Computed values

r2SCAN gives Lu2CuO4 (Cmce) a density of states within about 0.4 eV of the Fermi level of 0.151 states/eV per atom.

r2SCAN predicts that WC-type NbN has a density of states within about 0.4 eV of the Fermi level of 0.126 states/eV per atom.

HSE12s gives NbVSe<sub>5</sub> (No. 5) a density of states within about 0.4 eV of the Fermi level of 0.266 states/eV per atom.

LDA gives fcc Y (No. 225) a density of states within about 0.4 eV of the Fermi level of 1.426 states/eV per atom.

r2SCAN predicts that MoRh (No. 65) has a density of states within about 0.4 eV of the Fermi level of 0.584 states/eV per atom.

vdW-DF-C09 gives Hf6MoWCo4 (I4/mmm) (on the lattice of Al6MoWCo4) a density of states within about 0.4 eV of the Fermi level of 0.820 states/eV per atom.

rVV10 gives NbSn3S8 (P-3m1) (at 0.5 GPa) a density of states within about 0.4 eV of the Fermi level of 0.322 states/eV per atom.

PBEsol gives V<sub>3</sub>Te<sub>4</sub> (No. 176) a density of states within about 0.4 eV of the Fermi level of 0.709 states/eV per atom, a shear modulus (Hill average) of 39.37 GPa, a Young's modulus (Hill average) of 98.12 GPa, an elastic constant C11 of 97.65 GPa, an elastic constant C12 of 39.05 GPa and an elastic constant C13 of 48.75 GPa.